* amorphous InGaZnO4 (a-InGaZnO4), O atom (neighbours Ga at 1.88 Å (which has 4 O), Zn at 1.99 Å (4 O), Zn at 2.11 Å (4 O), In at 2.26 Å (5 O); 1.75 Å from the defect) at an O vacancy (charge +2; the missing O was bonded to 1 In and 2 Zn; nearest metals In at 2.2 Å, Zn at 2.4 Å, Zn at 2.5 Å, Ga at 2.7 Å and Ga at 2.8 Å): r²SCAN ΔSCF (remark: not checked against measurements; a learned potential made the glass; without the cell's charged background, about 0.2 eV higher per unit of positive charge) O 1s XPS binding energy shift vs. the mean over O atoms in the defect-free film 0.77 eV